Relaxed structures from a DFT study of an N vacancy near the interface of Si3N4 on GaN(1-100)

They can include metastable forms and reference structures, such as a clean host or a free molecule. Learned potentials proposed many of the starting structures, and made any amorphous part.

A periodic cell (Ga160H36N299Si100, charge -1), relaxed in HSE06:
595
Lattice="12.7344 10.3688 0 -12.7344 10.3688 0 -0.7444 -0.0573 24.4299" pbc="T T T"
H -5.04 9.916 0.001
H 7.725 9.917 0.001
Ga -8.04 12.8 0.417
Ga -1.808 2.447 0.491
N 4.568 4.493 0.516
Ga -1.795 12.819 0.537
Ga 4.686 12.8 0.461
Ga -4.952 12.971 0.458
Ga 7.788 12.973 0.461
N 4.556 14.849 0.535
Ga 1.464 2.534 0.61
N -11.302 9.619 0.608
N 1.426 9.63 0.617
N -1.911 4.475 0.737
N -5.044 4.62 0.702
N 1.293 4.605 0.671
N -1.897 9.706 0.691
N 10.853 9.699 0.689
Ga 1.467 12.908 0.668
N -5.039 14.987 0.7
N 1.295 14.958 0.707
N -1.902 14.839 0.76
Ga -1.906 7.74 0.927
Ga 1.275 7.707 0.895
Ga -8.19 7.764 0.94
Ga 4.56 7.763 0.924
N -8.01 9.701 0.855
N 4.741 9.704 0.856
Ga -1.891 18.109 0.937
Ga 1.281 18.077 0.924
Ga -5.029 7.722 0.969
Ga 7.722 7.722 0.968
N -4.977 9.662 0.986
N 7.78 9.661 0.985
N -0.213 1.929 1.442
Ga -0.197 10.343 1.523
Ga 12.557 10.361 1.528
N -9.612 12.313 1.489
N -3.4 12.327 1.543
N 9.343 12.33 1.535
Ga 2.954 5.167 1.553
Ga 3.033 10.345 1.64
N -0.193 12.297 1.558
N 3.096 12.306 1.601
N -6.487 12.372 1.57
N 6.257 12.367 1.58
Ga 2.952 15.523 1.592
Ga -3.451 5.147 1.739
Ga 6.102 5.138 1.684
Ga -0.292 5.17 1.674
N 2.914 7.118 1.733
Ga -9.719 10.371 1.653
Ga -3.389 10.389 1.737
Ga 9.37 10.394 1.738
Ga -3.454 15.518 1.746
Ga -0.287 15.534 1.707
Ga 6.103 15.508 1.691
N -6.638 7.075 1.844
N -0.32 7.13 1.833
N 6.107 7.076 1.836
Ga -6.529 10.437 1.797
Ga 6.23 10.431 1.796
N 2.91 17.478 1.777
N -3.456 7.088 1.876
N -3.444 17.456 1.884
N -0.313 17.498 1.868
Ga 0.05 2.597 3.309
Ga 2.783 2.623 3.31
N 2.987 4.585 3.412
N -0.211 9.723 3.423
Ga -6.633 12.949 3.449
Ga -3.421 12.929 3.447
Ga -0.219 12.912 3.439
Ga 3.031 12.929 3.449
Ga 9.421 12.934 3.441
N 2.971 14.882 3.447
N -3.424 4.504 3.544
N -0.248 4.549 3.489
N 2.982 9.703 3.474
N -9.82 9.764 3.509
Ga 6.208 12.945 3.459
N -6.605 14.888 3.506
N -0.241 14.862 3.518
N 6.129 14.884 3.513
N -0.147 20.144 3.456
Ga 2.941 7.731 3.563
Ga -6.622 7.77 3.627
Ga -3.428 7.758 3.649
Ga -0.256 7.756 3.616
Ga 6.138 7.758 3.621
N -6.601 9.737 3.594
N -3.393 9.724 3.554
N 6.184 9.724 3.589
N 9.39 9.736 3.559
N -3.427 14.87 3.551
Ga -0.228 18.177 3.643
Ga 2.91 18.157 3.596
Ga 9.33 7.769 3.654
N -1.659 1.967 4.352
Ga 1.375 5.133 4.391
Ga 4.534 5.157 4.421
Ga -1.779 10.343 4.422
Ga 1.378 10.344 4.38
Ga 4.562 10.345 4.441
Ga -8.233 10.392 4.444
Ga 11.014 10.39 4.424
N -8.284 12.342 4.366
N -5.019 12.311 4.4
N -1.813 12.294 4.388
N 1.4 12.299 4.368
N 4.608 12.298 4.406
N 7.808 12.311 4.401
Ga 1.373 15.509 4.411
Ga 4.533 15.534 4.431
Ga -1.815 5.139 4.453
Ga -5.013 5.156 4.459
N -8.226 7.12 4.495
N -5.031 7.111 4.524
N -1.837 7.104 4.529
N 1.355 7.103 4.479
N 4.532 7.118 4.491
N 7.724 7.11 4.525
Ga -4.995 10.362 4.469
Ga 7.788 10.362 4.47
Ga -5.019 15.524 4.459
Ga -1.82 15.519 4.462
N -1.815 17.476 4.533
N 1.353 17.458 4.505
Ga -11.363 10.506 4.592
Ga 1.381 2.313 6.198
Ga -1.755 2.539 6.238
N 1.383 4.386 6.208
N 1.377 9.694 6.228
Ga -8.207 12.927 6.239
Ga 1.388 12.919 6.234
N -5.005 4.513 6.289
N -1.817 4.493 6.288
N 4.55 4.514 6.262
Ga -8.197 7.75 6.322
Ga -5.012 7.746 6.34
Ga -1.819 7.722 6.342
Ga 1.365 7.73 6.299
Ga 4.536 7.738 6.317
Ga 7.723 7.746 6.341
N -8.196 9.704 6.271
N -4.988 9.702 6.283
N -1.783 9.688 6.263
N 4.548 9.7 6.27
N 7.761 9.702 6.284
N 10.96 9.692 6.265
Ga -5.003 12.933 6.261
Ga -1.808 12.915 6.253
Ga 4.583 12.932 6.256
Ga 7.77 12.933 6.262
N -5.014 14.882 6.29
N -1.827 14.862 6.294
N 1.382 14.87 6.262
N 4.56 14.882 6.269
Ga -1.822 18.104 6.347
Ga 1.364 18.052 6.346
N -11.359 9.592 6.357
Ga -3.409 5.13 7.219
Ga -0.188 5.075 7.171
Ga 2.941 5.095 7.179
Ga 6.128 5.149 7.215
N -6.605 7.108 7.245
N -3.424 7.086 7.243
N -0.214 7.054 7.211
N 2.943 7.071 7.214
N 6.126 7.107 7.241
Ga -9.78 10.312 7.221
Ga -3.385 10.329 7.167
Ga -0.194 10.322 7.183
Ga 2.954 10.338 7.172
Ga 6.156 10.347 7.16
Ga 9.367 10.334 7.171
Ga -6.597 10.352 7.161
N -6.596 12.307 7.191
N -3.399 12.284 7.186
N -0.2 12.278 7.184
N 2.979 12.294 7.182
N 6.169 12.303 7.201
N 9.364 12.288 7.18
Ga -3.425 15.504 7.222
Ga -0.222 15.479 7.203
Ga 2.975 15.499 7.212
Ga 6.144 15.523 7.219
N -0.242 17.422 7.243
N 2.971 17.44 7.245
N -3.427 17.457 7.247
Ga -0.199 20.665 7.235
N -0.228 1.878 7.261
N -9.733 12.264 7.251
Ga -3.376 2.539 9.04
N -0.204 4.472 9.033
Ga -0.238 7.699 9.031
Ga 2.951 7.73 9.033
N -6.585 9.718 8.976
N -3.391 9.67 8.98
N -0.181 9.662 9.018
N 2.962 9.692 9.004
N 6.155 9.715 8.973
N 9.35 9.672 8.987
Ga -3.392 12.909 9.041
Ga -0.192 12.886 9.048
Ga 2.985 12.934 9.032
N -0.211 14.834 9.041
Ga -0.193 2.518 9.077
N -3.436 4.49 9.061
N 2.981 4.518 9.05
Ga -9.778 7.734 9.059
Ga -3.447 7.714 9.072
Ga -6.602 7.76 9.074
Ga 6.132 7.758 9.07
N -9.765 9.684 9.055
Ga -9.752 12.936 9.057
Ga -6.582 12.95 9.054
Ga 6.169 12.949 9.058
N -6.592 14.895 9.057
N -3.442 14.858 9.063
N 2.987 14.88 9.06
N 6.149 14.893 9.059
Ga -3.446 18.085 9.077
Ga -0.244 18.071 9.059
N -0.19 20.022 9.072
Ga -1.818 5.082 9.943
N -1.841 7.037 9.937
N 1.353 7.08 9.947
Ga -4.979 10.342 9.868
Ga -1.798 10.273 9.902
Ga 7.76 10.341 9.87
Ga 10.932 10.278 9.931
Ga -8.163 10.393 9.886
Ga 4.568 10.385 9.864
N -1.795 1.864 9.995
N 1.42 1.891 10.019
Ga -5.02 5.144 10.038
Ga 1.379 5.117 9.96
Ga 4.572 5.163 10.008
N -8.192 7.111 9.993
N -5.038 7.097 10.037
N 4.534 7.117 9.98
N 7.693 7.096 10.037
Ga -11.336 10.304 10.012
Ga 1.399 10.302 9.984
N -1.789 12.23 9.966
N -4.977 12.306 9.989
N 1.42 12.258 9.991
N 4.559 12.345 10.004
N 7.767 12.305 9.99
N -8.171 12.352 10.031
Ga -1.826 15.449 9.95
Ga -5.028 15.513 10.037
Ga 1.379 15.482 9.964
Ga 4.582 15.53 10.015
N -1.849 17.4 9.952
N 1.354 17.439 9.958
N -4.974 9.677 11.637
N 7.761 9.675 11.639
N 4.615 9.769 11.639
Ga 1.298 7.724 11.749
N -1.786 9.577 11.685
N 10.944 9.574 11.713
N -8.112 9.769 11.658
Ga -1.764 2.451 11.839
N -1.832 4.395 11.755
N 1.407 4.46 11.789
Ga -1.899 7.633 11.758
Ga -8.243 7.813 11.788
Ga 4.486 7.812 11.779
Ga -1.76 12.814 11.822
Ga 1.461 12.878 11.834
N -1.834 14.756 11.755
N 1.407 14.821 11.789
Ga -1.903 18.001 11.77
Ga 1.298 18.091 11.759
Ga 1.46 2.513 11.85
N -5.074 4.539 11.904
N 4.61 4.612 11.882
Ga -5.081 7.754 11.892
Ga 7.652 7.753 11.892
N -11.3 9.679 11.877
N 1.434 9.682 11.851
Ga -8.162 13.032 11.883
Ga -4.938 12.956 11.851
Ga 4.569 13.027 11.868
Ga 7.801 12.954 11.852
N -5.077 14.908 11.904
N 4.613 14.973 11.884
Ga -6.503 10.409 12.548
Ga 6.227 10.405 12.54
N -0.299 6.956 12.634
Ga -3.373 10.138 12.616
Ga 9.356 10.137 12.631
N 6.177 12.325 12.641
N -0.3 17.315 12.637
Ga -0.234 4.955 12.708
N 2.855 7.093 12.704
Ga -0.228 10.236 12.743
N -6.553 12.329 12.657
Ga -0.235 15.317 12.708
N 2.86 17.457 12.708
N -0.098 1.846 12.765
Ga -3.401 4.952 12.786
Ga 2.945 5.158 12.762
N -3.463 6.935 12.764
Ga -12.962 10.238 12.765
Ga -9.594 10.324 12.775
Ga 3.138 10.324 12.761
N -3.352 12.098 12.787
N 9.377 12.097 12.798
N -0.095 12.211 12.752
Ga -3.404 15.318 12.786
Ga 2.947 15.523 12.761
N -3.468 17.301 12.77
N -6.728 7.361 12.938
N 6.001 7.365 12.933
Ga -6.611 5.29 13.041
Ga 6.119 5.294 13.04
N -9.697 12.29 12.992
N 3.036 12.287 12.981
H 6.17 12.503 13.646
H -6.552 12.506 13.661
N -8.887 9.152 14.145
N 3.845 9.158 14.135
H -0.769 9.865 14.133
Si -10.059 7.968 14.229
Si 2.673 7.974 14.227
N -3.768 9.193 14.202
N 8.96 9.188 14.215
H -0.76 20.249 14.163
Si -0.296 7.418 14.299
Si 5.456 8.546 14.349
Si -0.296 17.776 14.301
N -3.435 3.879 14.372
N -0.311 4.046 14.355
N 3.171 4.346 14.417
Si -3.456 7.537 14.44
Si -7.274 8.544 14.353
N -6.358 9.96 14.373
N 6.371 9.963 14.368
N -3.435 14.244 14.371
N -0.313 14.406 14.353
N 3.173 14.709 14.415
Si -3.458 17.901 14.444
Si -3.156 2.19 14.513
Si -0.107 2.385 14.466
Si -3.151 12.555 14.505
Si -0.105 12.746 14.457
N 1.061 8.447 14.612
N 1.061 18.803 14.613
Si -9.823 13.032 14.654
Si 2.912 13.028 14.651
N -1.853 7.504 14.96
N -6.717 15.367 14.992
N 6.019 15.362 14.993
N -1.853 17.867 14.96
N -1.571 1.781 15.129
N -1.566 12.138 15.118
Si -4.852 10.035 15.183
Si 7.874 10.035 15.189
N 1.399 2.151 15.401
N 0.287 6.292 15.429
N 1.4 12.515 15.397
N 0.286 16.649 15.429
Si 4.476 4.425 15.528
N -4.314 6.317 15.488
H -1.562 11.218 15.539
Si 4.476 14.79 15.529
N -4.315 16.684 15.493
H -1.564 0.861 15.551
N -4.147 11.592 15.624
N 8.582 11.593 15.629
N 2.876 7.152 15.694
N 2.877 17.509 15.694
N -7.157 7.572 15.755
N 5.574 7.575 15.752
N -8.464 13.026 15.81
N 4.266 13.023 15.814
Si -3.556 4.682 15.854
Si -0.364 4.828 15.852
H -1.796 7.272 15.943
Si -3.559 15.046 15.854
Si -0.366 15.186 15.852
H -1.796 17.645 15.945
Si -5.976 6.301 16.033
Si 6.757 6.306 16.034
Si 1.275 7.453 16.096
Si 1.275 17.809 16.095
N -1.961 4.861 16.513
N -5.033 9.038 16.542
H -5.414 13.889 16.471
H 7.325 13.891 16.469
N -1.963 15.219 16.514
N 7.684 9.044 16.552
Si -8.537 7.116 16.694
Si 4.196 7.119 16.694
H -6.005 8.778 16.672
H 6.711 8.792 16.684
N -4.479 3.557 16.882
N -10.513 10.482 16.903
N 2.222 10.487 16.907
N -4.482 13.923 16.881
N 4.264 5.377 16.987
N 4.267 15.742 16.988
Si 1.613 1.76 17.142
H 1.573 4.869 17.119
Si 1.613 12.133 17.144
H 1.571 15.234 17.12
N 0.634 4.503 17.236
N 0.635 14.865 17.237
Si -4.084 12.247 17.291
Si 8.651 12.248 17.295
Si -8.318 12.615 17.474
Si 4.412 12.617 17.479
N 0.791 8.031 17.571
H -2.83 9.78 17.598
H 9.898 9.776 17.593
N 0.787 18.392 17.564
N -6.125 6.259 17.895
N 6.605 6.264 17.894
Si -4.209 9.468 17.949
Si -11.702 9.721 17.857
Si 1.034 9.73 17.864
N -0.695 9.954 17.948
N -0.696 20.319 17.937
Si 8.52 9.469 17.955
N -7.96 10.976 18.033
N 4.774 10.979 18.037
Si -1.874 5.348 18.122
N -8.892 8.103 18.077
N 3.842 8.106 18.08
Si -9.311 9.846 18.102
Si 3.425 9.851 18.106
N -9.893 12.897 18.136
N 2.838 12.9 18.147
Si -1.879 15.711 18.123
N -7.115 13.664 18.235
N 5.617 13.663 18.239
N 0.233 2.001 18.271
N -2.636 2.115 18.276
Si 5.37 5.095 18.252
N -1.829 7.041 18.31
N -5.003 11.036 18.294
N 7.732 11.04 18.303
N 0.233 12.37 18.277
N -2.64 12.482 18.279
Si 5.372 15.463 18.253
N -1.838 17.404 18.306
Si -0.655 8.221 18.473
Si -0.662 18.584 18.462
Si -1.236 1.049 18.707
Si 0.364 3.701 18.726
Si -1.238 11.422 18.713
Si 0.364 14.071 18.731
H 2.343 16.558 18.849
H 2.338 6.199 18.862
N -3.403 5.14 18.971
N -4.28 8.077 18.961
N 8.452 8.077 18.967
Si -6.53 10.649 19.022
Si 6.204 10.655 19.028
N -3.406 15.502 18.973
N -1.166 4.224 19.234
N -10.651 9.842 19.237
N 2.087 9.855 19.243
N -1.168 14.59 19.238
Si -5.882 7.511 19.276
Si 6.848 7.514 19.277
Si -2.78 3.523 19.402
Si -3.2 6.845 19.39
Si 3.422 7.008 19.414
N -6.699 9.009 19.399
N 6.035 9.015 19.401
Si -2.779 13.888 19.409
Si -3.205 17.209 19.394
Si 3.422 17.37 19.409
N 4.768 5.861 19.709
N 4.77 16.231 19.709
Si 2.754 2.897 19.854
N 1.569 4.184 19.906
H -5.24 4.363 19.896
Si -6.939 13.143 19.903
Si 5.787 13.148 19.907
Si 2.75 13.269 19.867
N 1.56 14.552 19.921
H -5.229 14.728 19.895
N -0.147 8.379 20.081
H -7.388 8.939 20.142
H 5.35 8.945 20.148
N -0.155 18.733 20.069
N -1.686 10.838 20.366
N 11.042 10.821 20.353
Si -11.259 8.916 20.513
Si 1.482 8.936 20.524
N -6.712 11.549 20.503
N 6.014 11.555 20.511
N -8.423 13.641 20.494
N 4.307 13.649 20.5
N -5.78 14.216 20.586
N 6.941 14.226 20.59
N -9.92 7.825 20.807
N 2.82 7.84 20.813
N -3.306 2.834 20.916
N -3.29 13.204 20.93
H -0.704 3.384 20.951
N -2.762 6.9 21.008
N -5.853 7.235 21.004
N 6.871 7.239 21.005
N -10.639 12.19 20.979
N 2.11 12.198 21.012
H -0.674 13.741 20.961
N -2.769 17.253 21.013
Si 4.78 4.8 21.111
Si 4.78 15.177 21.117
H -2.059 6.19 21.226
Si -0.864 9.517 21.17
H -2.064 16.543 21.225
Si -0.868 19.87 21.162
H -5.75 6.276 21.296
H 6.921 6.278 21.3
H -9.995 11.512 21.359
H 2.78 11.554 21.407
Si -2.137 1.707 21.536
N -0.665 2.546 21.518
Si 1.75 4.984 21.461
Si 1.744 15.362 21.473
Si -2.118 12.087 21.559
N -0.643 12.918 21.551
N -12.046 9.758 21.802
N 0.691 9.784 21.814
N 3.351 5.21 21.879
Si -4.714 13.61 21.881
Si 8.013 13.613 21.877
N 3.348 15.592 21.88
Si 0.927 2.325 22.117
Si 0.947 12.707 22.155
Si -6.843 11.382 22.294
Si 5.884 11.392 22.303
N 1.167 6.393 22.357
Si -2.962 7.841 22.384
Si -5.8 8.275 22.446
Si 6.934 8.275 22.448
N 1.158 16.768 22.366
Si -2.962 18.195 22.391
H -1.188 3.927 22.461
Si 2.619 7.463 22.503
N -1.766 9.072 22.529
H -1.169 14.288 22.481
Si 2.617 17.827 22.503
N -1.766 19.426 22.523
N 1.187 3.92 22.638
N -4.226 9.045 22.644
N 8.509 9.032 22.647
N -6.992 9.593 22.67
N 5.741 9.602 22.675
N 1.205 14.302 22.668
N -7.149 15.233 22.676
N 5.572 15.231 22.69
N -1.295 4.87 22.846
N -4.295 4.615 22.851
N -5.618 12.48 22.906
N 7.108 12.49 22.909
N -4.285 14.976 22.861
N -1.284 15.229 22.871
N -10.045 9.191 23.093
N 2.684 9.195 23.108
N -2.601 11.701 23.196
N 10.103 11.688 23.161
N -8.298 11.629 23.28
N 4.426 11.635 23.304
Si 0.322 5.204 23.414
Si 4.081 5.312 23.427
Si -2.908 10.033 23.387
Si 9.831 10.022 23.381
Si -11.523 10.083 23.373
Si 1.213 10.095 23.388
Si 0.327 15.582 23.44
Si 4.065 15.672 23.438
N 0.989 1.384 23.513
Si -5.746 5.343 23.527
Si -8.553 9.932 23.531
Si 4.184 9.934 23.535
Si -5.737 15.71 23.526
Si -2.793 5.174 23.575
N 1.015 11.772 23.563
Si -2.784 15.534 23.59
N -2.856 6.836 23.728
N -9.005 6.932 23.69
N 3.756 6.945 23.667
N -5.846 7.04 23.65
N 6.892 7.038 23.65
N -2.848 17.195 23.741
H 0.003 6.858 24.057
H 0.005 17.178 24.106
